{"compound": "cubic Mo2Co", "space_group": "#225", "method": "GGA-PBEsol", "DOS within ~0.2 eV of EF [states/eV per atom]": 1.300}
{"compound": "orthorhombic TaNbCN", "space_group": "#25", "method": "MACE-MPA-0 (machine-learned potential)", "V/N [Å³ per atom]": 11.3}
{"compound": "TiO2(B)", "system": "+0.8% isotropic strain within the (001) plane", "method": "GGA-PBE", "energy difference ΔE with respect to the unstrained lattice [meV atom⁻¹]": 1.514, "mean in-plane stress (negative in compression) [GPa]": 2.575}
{"compound": "monoclinic Ga2AlSb3", "space_group": "#8", "system": "Cm ordered phase", "method": "GGA-PBEsol", "V/N [Å³ per atom]": 28.7}